crystal	symmetry	case	functional	result
(100) Cu₄Pt₃ surface	No. 139	d_slab = 5.5 Å	HSE06	density of states within about 0.2 eV of the Fermi level 0.198 states/eV per atom
Al₂PtRh	No. 65	neutral rhodium-site vacancy, relative to the pure elements, supercell of 32 atoms	GGA-PBEsol	defect formation energy 2.29 eV